Computed values

compound & system & functional & remark & largest C-H bond length change, adsorbed minus free molecule [Å] \\
\hline
Cp2Ru on the clean RuAl(110) surface & coverage 1.00 × 10¹⁴ cm⁻², molecular state & r2SCAN+rVV10 & partly dissociated, with a bond stretched by over 18%; at best metastable, as a reacted form is lower in r2SCAN+rVV10 & 0.029 \\